Calculated properties

compound	symmetry	system	method	remark	result
amorphous Al$_{2}$O$_{3}$ surface with an OH density of 7.2 nm⁻²	-	reaction [C5H7O2]* + Mo(NtBu)2(NMe2)2 → NMe2* + [C5H7O2]Mo(NtBu)2(NMe2) (Mo(NtBu)2(NMe2)2 = bis(tert-butylimido)bis(dimethylamido)molybdenum) at a full inhibitor layer of acetylacetone (enol) (bound by Hacac + OH* → C5H7O2* + H2O; 3.6 per nm²), 1.11 nm² cell	rev-vdW-DF2//r2SCAN+rVV10	not checked against measurements; a lower path may exist; crowded by its periodic images; from a constrained structure, not a true saddle; one patch of a glass that a learned potential made; the slab has a lower form	activation barrier (from the adsorbed state) 6.42 eV
AlMe2Cl adsorbed on bare α-MoO3(010)	-	coverage 0.77 per nm², reacted: its Al on 2 O, rearranged, and in the adsorbate 1 Al-C bond opened and 1 C-C bond formed	rev-vdW-DF2//r2SCAN+rVV10	not checked against measurements; electrons probably enter the slab's conduction band, so it's sensitive to the cell and method; counts from the monomer, though the vapour can be largely dimers; other products may be lower	reactive adsorption energy from the gas (negative if exothermic) -2.81 eV
slab model of the monoclinic ZrO$_{2}$ (010) surface (P21/c, free-standing, 6 cation layers)	-	with 1 × (O replaced by NH) on each face per 27 Å² cell	r2SCAN+rVV10	not checked against measurements	surface stress along the cell's 5.13 Å edge (positive if tensile) 0.39 N/m; surface stress perpendicular to the cell's 5.13 Å edge (positive if tensile) 3.82 N/m; magnitude of the shear surface stress along the cell's 5.13 Å edge 1.15 N/m
low quartz (SiO$_{2}$)	-	vacancy-H pair (V$_{Si}$–H$_{i}$), charge +1, spin 1, about C1 symmetry	DD-PBE0 on HSE06 geometries	-	net spin on all the H atoms 0.00 electrons; net spin on all the O atoms 2.00 electrons; net spin on all the Si atoms 0.00 electrons
melt-quenched amorphous InGaZnO$_{4}$ (quench rate 270 K/ps)	-	Ga atom (bonded to 4 O; 3.26 Å from the defect) at an O vacancy holding one H (charge +1; as H on metal; the missing O was bonded to 1 In, 1 Ga and 2 Zn; nearest metals Ga at 1.9 Å, Zn at 2.4 Å, Zn at 2.5 Å, In at 2.8 Å and Ga at 3.3 Å)	LAK on r2SCAN geometries	such values missed their lab check; a learned potential made the glass	quadrupole coupling C_Q of ⁷¹Ga -9.6 MHz
Si(001)-(2×1) surface terminated with hydrogen except at the reaction site	-	band of the scissor of BH2 bonded to two Si (one mode per cell) at the reacting site after the step B2H6(g) → BH3* + BH3(g) (at the two atoms of one dimer (bare Si and bare Si)), 2.4 nm² cell	rev-vdW-DF2	the product may have lower forms	harmonic wavenumber 1029 cm-1
bare Mo(110)	-	reaction SiMe3Cl → SiMe3* + Cl* (SiMe3Cl = chlorotrimethylsilane), 1.12 nm² cell	r2SCAN+rVV10	this method missed its lab check on barriers	activation barrier (from the adsorbed state) 0.37 eV; transition-state energy (relative to the separated reactants) -0.42 eV
the transition state of the gas-phase silylation Ti(CH3)Cl3 + SiH4 → Ti(SiH3)(CH3)Cl2 + HCl	-	singlet path	ωB97X-D3(BJ)	-	magnitude of the imaginary frequency 369 cm-1; Ti-H distance (additional bond between the two reactants) 2.08 Å; Ti-H Mayer bond order (additional bond between the two reactants) 0.14; C-Si distance (additional bond between the two reactants) 2.69 Å; C-Si Mayer bond order (additional bond between the two reactants) 0.12; total Hirshfeld charge on the first reactant's atoms -0.05 e
CH$_{3}$N(CH$_{3}$)CH$_{2}$C(ads) on NiAl(110) with Al/Ni termination	-	-	rev-vdW-DF2	-	shortest bond from adsorbate C to surface Ni 1.96 Å; shortest bond from adsorbate C to surface Al 2.03 Å; shortest bond from adsorbate N to surface Al 2.14 Å; C-C bond length within the adsorbate 1.52 Å; longest C-N bond length within the adsorbate 1.52 Å
the product complex of the gas-phase silylation TaI5 + Si2H6 → Ta(SiH3)I4 + SiH3I	-	singlet	ωB97X-D3(BJ)	-	Ta-I distance (bond that the reaction breaks) 4.30 Å; Ta-I Mayer bond order (bond that the reaction breaks) 0.04; Si-Si distance (bond that the reaction breaks) 4.15 Å; Si-Si Mayer bond order (bond that the reaction breaks) 0.00; Ta-Si distance (bond that the reaction forms) 2.46 Å; Ta-Si Mayer bond order (bond that the reaction forms) 1.06
Ru	P63/mmc	free-standing 2.99 nm thick (0001) film, 14 atomic layers, 300 K, current along [11-20]	RPBE on rescaled r2SCAN geometries	not checked against measurements	ballistic conductance per width 57.6 G₀/nm; ballistic conductance per cross-sectional area 1.48 ×10¹⁵ S/m²; ratio to the bulk's ballistic conductance per area 1.03; ratio to the bulk's conductivity (at the same constant relaxation time) 0.920
amorphous Ta2O5 with 4.7 OH per nm²	-	reaction [C5H7O2]* + Ru(tmm)(CO)3 → [C5H7O2]Ru(tmm)(CO)2* + CO (Ru(tmm)(CO)3 = tricarbonyl(trimethylenemethane)ruthenium) at a full inhibitor layer of acetylacetone (enol) (bound by Hacac + OH* → C5H7O2* + H2O; 3.1 per nm²), less one molecule per cell,, 1.27 nm² cell	r2SCAN+rVV10	not checked against measurements; one patch of a glass that a learned potential made; the slab has a lower form	transition-state energy (relative to the separated reactants) 0.95 eV; activation barrier (from the adsorbed state) 1.82 eV; reaction energy (from the separated reactants to the adsorbed products) 0.44 eV; reaction energy (from the separated reactants to the separated products) 0.69 eV
La/Nb co-doped tetragonal ZrO$_{2}$ (P42/nmc) with 6.25% La and 6.25% Nb on the cation sites	-	stress-free, one quasi-random Zr28La2Nb2O64 cell	r2SCAN+rVV10	-	effective coordination number of O 3.1; mean bond length of O 2.145 Å
polar orthorhombic (Pca21) HfO2 with Ba on 6.25% of the cation sites and compensating vacancies on 3.12% of the O sites	-	stress-free, one quasi-random Hf30Ba2O62 cell	HSE06 on r2SCAN+rVV10 geometries	not checked against measurements	calculated band gap (counting any defect levels) 5.44 eV
Rh(cyclo[CCHCHCHCH])/Rh(111)	-	-	optB88-vdW//rev-vdW-DF2	the same calculation in rev-vdW-DF2 missed its lab check	formation energy (against Rh(s), CH4(g) and H2(g)) 5.56 eV
amorphous 2:2:1 indium-gallium-zinc oxide	-	O atom (of a hydroxyl; neighbours In at 2.08 Å (which has 5 O), In at 2.13 Å (6 O); H at 0.991 Å; 0.99 Å from the defect) at interstitial H (charge -1; as a hydroxyl; nearest metals Ga at 2.4 Å, In at 2.6 Å, In at 2.6 Å, In at 2.6 Å and In at 2.9 Å)	LAK ΔSCF on r2SCAN geometries	a learned potential made the glass; it may ionize in a larger cell; metals trap two of the electrons, and in HSE06 such forms are almost never as stable as charge +1; without the cell's charged background, about 0.2 eV higher per unit of positive charge	core-level O 1s binding-energy shift (relative to its element's mean in the defect-free film) 0.59 eV
CaSi	Cmcm, no. 63	0.2 at.% excess Si	PBEsol + dilute-defect thermodynamics	the same calculation in r2SCAN missed its lab check on diffusion in compounds	effective activation energy at 300 °C of diffusion by the Ca vacancy, formation plus migration (along b) 1.84 eV
β-Si3N4	P63/m	interstitial Au, in the lowest form on its migration path	HSE06	not checked against measurements	relaxation volume (charge +1, Fermi level at the valence band top) 4.7 Å³; relaxation volume (charge +1, Fermi level at the conduction band bottom) 6.9 Å³
hydroxyl-covered monoclinic HfO$_{2}$(001) with a bridging OH density of 7.6 × 10¹⁴ cm⁻²	-	C atom (in C6H16HfN2; bonded to 2 H, N and C; one of 2 alike) of the adsorbed product of the step O-H* + O-Hf(NEtMe)3* → (O)2Hf(NEtMe)2* + HNEtMe (earlier: Hf(NEtMe)4 binds at O-H and loses NEtMe as HNEtMe), coverage 0.95 per nm²	r2SCAN+rVV10	the product may have lower forms	bond length C-H 1.10 Å; bond length C-N 1.45 Å; bond length C-C 1.52 Å; height above the adsorbate-free surface's top heavy atom 3.6 Å
D513 Cu2Al3(11-20) with one adsorbed F atom per cell	-	142 Å² surface cell	r2SCAN	-	mean Al-F bond length between added atoms and the substrate 1.87 Å
amorphous 2:1:2 indium-gallium-zinc oxide	-	Ga atom (bonded to 4 O; to 5 O without the defect; 2.37 Å from the defect) at an O vacancy holding two H (charge +2; as one H on metal and a hydroxyl; the missing O was bonded to 2 In, 1 Ga and 1 Zn; nearest metals Zn at 1.9 Å, In at 2.2 Å, Ga at 2.4 Å, In at 2.6 Å and Zn at 3.2 Å)	LAK on r2SCAN geometries	such values missed their lab check; a learned potential made the glass	quadrupole coupling C_Q of ⁷¹Ga -25.0 MHz
one Sc-for-Si substitution 4.5 Å deep in CoSi$_{2}$(111) with Si termination	-	-	rev-vdW-DF2	this method missed its lab check on pure metals; the thin clean slab is slightly more stable with its upper planes slid	substitution energy (Sc taken from solid Sc, Si returned to solid Si) 0.29 eV; segregation energy (from the like site 6.1 Å deep, negative if this site is favored) 0.01 eV
dual cation-doped m-Hf$_{0.5}$Zr$_{0.5}$O$_{2}$ (P21/c) with Al on 12.5% and Ce on 6.25% of cation sites and charge-compensating vacancies on 3.12% of O sites	-	stress-free, one quasi-random Hf13Zr13Al4Ce2O62 cell	HSE06	not checked against measurements	calculated band gap (counting any defect levels) 3.77 eV
gaseous GaI3⁺	-	doublet, cation of: gallium triiodide	ωB97X-D3(BJ)	-	zero-point energy 0.061 eV